First-principles data

1. Hf4N in Cmmm: MS-PBEl average volume per atom 18.3 A^3/atom
2. ilmenite NiTiO3 in R-3, +3% uniaxial strain along [1-100]: r2SCAN meta-GGA (remark: not the ground state) maximum atom-resolved spin moment 1.658 Bohr magnetons, energy relative to the unstrained structure 6.693 meV atom⁻¹, uniaxial stress σ (positive in tension) 7.162 GPa [expt.: unstrained NiTiO3 (ilmenite, R-3): ordered moment 2.25 μB (for Ni)]
3. CaGeTe2 in P4/mmm, No. 123: DFT (PBEsol) lowest zone-center optical phonon frequency (negative if imaginary) -99.94 cm^-1
4. In6PSb5 in C222, No. 21: r2SCAN meta-GGA calculated density 5.497 g/cm3, ⟨dNN⟩ 2.735 Å, cell length a 6.447 Å, cell parameter along the b axis 19.31 Å, length of lattice vector c 6.448 Å, Sb–neighbour distance averaged over the 4 closest atoms 2.829 Å